Computed values

We ran r2SCAN meta-GGA on monoclinic TiCoPt2Al2 (No. 6) and found that its V/N is 14 Å³/atom. When a neutral Ti vacancy in Ti2Pt9In (P4/mmm) (24-atom cell) is calculated with r2SCAN meta-GGA, the density of states within about 0.4 eV of the Fermi energy is 0.616 states/eV per atom. We ran r²SCAN+rVV10 on neutral vanadium on the Pt site (site 1 of 4) in tetragonal VFe2Pt9 (No. 123) (48-atom cell, chemical potentials of the pure elements) (remark: doubtful: it includes the strain energy of another functional's geometry) and found that its formation enthalpy is -0.4 eV. When neutral Ti on the Fe site in tetragonal Ti2Fe2Rh2GaAl (No. 115) (32-atom cell, chemical potentials of the pure elements) is calculated with GAM (remark: doubtful: it includes the strain energy of another functional's geometry), the formation enthalpy is 1.0 eV. When Cu substituting for Si in Nb5Si3 (P63/mcm) (1 in 12) is calculated with DFT (PBEsol) (remark: doubtful: the average over energy may be far from the value at the Fermi level itself, and can even change the other way), the density of states within about 0.4 eV of the Fermi energy is 0.731 states/eV per atom. When a neutral As-on-Al antisite (4-fold site) in In3AlN2As2 (Pm) (32-atom cell) is calculated with HSEsol, the density of states within about 0.4 eV of the Fermi energy is 0.050 states/eV per atom. When trigonal Zn3Se2Te (No. 156) is calculated with r2SCAN meta-GGA, the calculated width of the largest electronic gap close to E_F is 0.967 eV and the calculated energy gap between occupied and unoccupied states is 0.967 eV. When the tetragonal Zr2AuAg (110) surface (No. 99) (9.8 Å thick film) is calculated with DFT (PBEsol), the density of states within about 0.2 eV of the Fermi energy is 0.792 states/eV per atom. When a neutral Sb vacancy in tetragonal LaYSbO2 (No. 107) (25-atom cell, chemical potentials of the pure elements) is calculated with SevenNet-l3i5 (machine-learned potential) (remark: doubtful: the cell's symmetry or starting geometry may have kept it from a lower structure), the formation enthalpy is 0.5 eV. We ran HSE12 on a S atom occupying an O lattice site (site 3 of 6) in monoclinic BaV3O8 (No. 11) (1 in every 32 substituted) (remark: doubtful) and found that its calculated width of the largest electronic gap close to E_F is 3.442 eV. We ran EV93 on the hexagonal Hf2PbC (11-20) surface (No. 194) (5.0 Å thick film) and found that its work function is 3.1 eV. We ran DFT-LDA on the tetragonal Mg2ScZn (100) surface (No. 139) (6.8 Å thick film) (remark: doubtful: it includes the strain energy of another functional's geometry) and found that its specific surface energy is 1.2 J/m^2.